crystal & space group & system & method & surface energy [J/m²] \\
\hline
Ca3Ag2F8 & No. 10 & (001) slab, 9.6 Å film & r2SCAN & 0.40 \\